DFT results

MACE-MPA-0 (machine-learned potential) run on Al6Pb4O12Te (I-43m) finished: E_form = -2.43 eV atom⁻¹
DFT (PBEsol) run on HfWCN (P3m1) finished: E_form = -0.48 eV atom⁻¹
vdW-DF-cx run on SPF3 (Pnma) (remark: doubtful: it includes the strain energy of another functional's geometry) finished: E_form = -0.83 eV atom⁻¹
DFT (PBEsol) run on CuPt2Si (Fmmm) finished: E_form = -0.46 eV atom⁻¹
SOGGA run on Cu3AsTe4 (I-42m) finished: E_form = 0.03 eV atom⁻¹
DFT (r2SCAN) run on SrYAuS3 (Cmcm) finished: E_form = -1.80 eV atom⁻¹
DFT (r2SCAN) run on Zn6Mg2Cs2As3P3 (Fmm2), Fmm2 order with 57% unlike pairs finished: E_form = -0.52 eV atom⁻¹
WC run on Na2CuSnCl6 (R3) finished: E_form = -1.40 eV atom⁻¹
hybrid DFT (HSE06) run on BiIn3Au2Ag10 (Pmmm) (remark: doubtful: it includes the strain energy of another functional's geometry) finished: E_form = -0.06 eV atom⁻¹
MACE-MPA-0 (machine-learned potential) run on Ni8Pd2CoMn (I4mm) finished: E_form = 0.01 eV atom⁻¹
SCAN+rVV10 run on RuNb2 (I4/mmm) finished: E_form = -0.25 eV atom⁻¹
BLYP run on TlScS2O8 (P-3m1) finished: E_form = -1.82 eV atom⁻¹
DFT (PBEsol) run on Cd4BeSe3Te2 (Imm2) finished: E_form = -0.45 eV atom⁻¹
PET-OMat-S (machine-learned potential) run on Hf5Te4 (I4/m) finished: E_form = -0.65 eV atom⁻¹
DFT (PBEsol) run on LaErCu2Si2 (P-3m1) finished: E_form = -0.64 eV atom⁻¹
DFT (PBEsol) run on brownmillerite Sr2In2O5 (Ima2) finished: E_form = -2.20 eV atom⁻¹